Calculated properties

Si2N2O (space group Cmc21), B on Si's site next to F on O's site, charge 0 by r2SCAN meta-GGA (remark: such values missed their lab check) => initial-state N 1s BE shift vs. pristine bulk (one atom, 1.9 Å from defect center) 0.13 eV, average change in nitrogen 1s binding energy from its perfect-crystal value for 2 atoms 2.0 Å from the defect center (initial-state approximation) -0.01 eV, initial-state N 1s BE shift vs. pristine bulk (one atom, 3.2 Å from defect center) -0.13 eV, initial-state N 1s BE shift vs. pristine bulk (one atom, 3.4 Å from defect center) -0.13 eV, average change in nitrogen 1s binding energy from its perfect-crystal value for 2 atoms 3.5 Å from the defect center (initial-state approximation) 0.07 eV, initial-state N 1s core-level binding-energy shift relative to the perfect crystal (single atom 3.8 Å from the defect center, lower value of the 2 inequivalent sites at that distance) -0.11 eV
beta-N4Si3, missing N atom paired with a substitutional Ge impurity at the Si site, charge state +1, at the N site coordinated by 3 Si at 1.73–1.74 Å by r2SCAN meta-GGA (remark: such values missed their lab check) => initial-state N 1s core-level binding-energy shift relative to the perfect crystal (single atom 3.5 Å from the defect center, lower value of the 2 inequivalent sites at that distance) 0.66 eV, initial-state N 1s core-level binding energy shift relative to the pristine crystal for an atom 3.5 Å from the defect center (higher value of 2 inequivalent site types at that distance) 0.80 eV, initial-state N 1s BE shift vs. pristine bulk (one atom, 5.0 Å from defect center) 2.06 eV
wurtzite AlN (space group P63mc), vacancy of N next to interstitial H, charge +2 by r2SCAN meta-GGA (remark: such values missed their lab check; the H fills the vacancy) => average change in nitrogen 1s binding energy from its perfect-crystal value for 3 atoms 3.0 Å from the defect center (initial-state approximation) 1.12 eV, average change in nitrogen 1s binding energy from its perfect-crystal value for 6 atoms 3.1 Å from the defect center (initial-state approximation) 1.12 eV, initial-state N 1s BE shift vs. pristine bulk (one atom, 3.2 Å from defect center) 1.11 eV, initial-state N 1s BE shift vs. pristine bulk (one atom, 4.9 Å from defect center) 1.45 eV
wurtzite GaN, F interstitial paired with a missing Ga atom, charge state -2 by r2SCAN meta-GGA (remark: such values missed their lab check) => initial-state N 1s BE shift vs. pristine bulk (one atom, 1.5 Å from defect center) 1.26 eV, average change in nitrogen 1s binding energy from its perfect-crystal value for 3 atoms 2.6 Å from the defect center (initial-state approximation) -2.33 eV, initial-state N 1s BE shift vs. pristine bulk (one atom, 3.2 Å from defect center) -0.60 eV, average change in nitrogen 1s binding energy from its perfect-crystal value for 2 atoms 3.3 Å from the defect center (initial-state approximation) -0.52 eV
zinc-blende BN, H interstitial paired with a missing B atom, charge state -2 by r2SCAN meta-GGA (remark: such values missed their lab check) => initial-state N 1s BE shift vs. pristine bulk (one atom, 1.4 Å from defect center) -1.46 eV, average change in nitrogen 1s binding energy from its perfect-crystal value for 3 atoms 1.8 Å from the defect center (initial-state approximation) -3.61 eV